DFT results

Compound; Space group; Theory; Result
intermetallic Ti₂ZnAl₃; R3̄m, rhombohedral; PET-OMat-S (machine-learned potential); "shear modulus (Hill average) 84.59 GPa; Young's modulus (Hill average) 202.1 GPa; elastic constant C11 223.9 GPa; elastic constant C12 49.92 GPa; elastic constant C13 55.77 GPa; elastic constant C33 221.6 GPa"
rubidium silver gallium fluoride (RbAgGaF₆); C2, monoclinic; PBEsol; "shear modulus (Hill average) 11.36 GPa; Young's modulus (Hill average) 30.19 GPa; Poisson's ratio (Hill average) 0.329; longitudinal speed of sound in a polycrystal 3.367 km/s; transverse speed of sound in a polycrystal 1.700 km/s; elastic Debye temperature 217.7 K"
magnesium tin nitride (MgSnN₂); R3m, rhombohedral; PBEsol; "shear modulus (Hill average) 55.34 GPa; Young's modulus (Hill average) 144.2 GPa; elastic constant C11 227.1 GPa; elastic constant C12 86.48 GPa; elastic constant C13 59.96 GPa; elastic constant C33 228.6 GPa"
Bi₅Ga₄In₂P; P3m1, trigonal; SevenNet-l3i5+D3(BJ) (machine-learned potential); "shear modulus (Hill average) 11.25 GPa; Young's modulus (Hill average) 30.97 GPa; elastic constant C11 53.88 GPa; elastic constant C12 34.55 GPa; elastic constant C13 31.92 GPa; elastic constant C33 74.10 GPa"
HgZn5S4Te2; Cm; Stillinger-Weber (force field); "shear modulus (Hill average) 29.93 GPa; Young's modulus (Hill average) 80.29 GPa; Poisson's ratio (Hill average) 0.341; longitudinal speed of sound in a polycrystal 4.829 km/s; transverse speed of sound in a polycrystal 2.370 km/s; elastic Debye temperature 276.1 K"
intermetallic Co₄Ni₃Pt₃Cu₂; I4/mmm, tetragonal; PET-OMat-S (machine-learned potential); "shear modulus (Hill average) 81.65 GPa; Young's modulus (Hill average) 213.5 GPa; highest zone-centre vibration of the computed cell 250.4 cm⁻¹; energy of mixing from Co2Pt3Cu and Co2Ni3Cu in the P4/mmm structure -26.41 meV/atom; Poisson's ratio (Hill average) 0.307; longitudinal speed of sound in a polycrystal 4.821 km/s"
BaBrLuO₆; P312, trigonal; PBEsol; "shear modulus (Hill average) 32.95 GPa; Young's modulus (Hill average) 87.31 GPa; elastic constant C11 170.8 GPa; elastic constant C12 98.95 GPa; elastic constant C13 46.06 GPa"
ordered K₀.₅Na₀.₅MgAs; P4mm, tetragonal; LDA; "shear modulus (Hill average) 16.91 GPa; Young's modulus (Hill average) 43.76 GPa; elastic constant C11 79.75 GPa; elastic constant C12 9.20 GPa; elastic constant C13 22.24 GPa"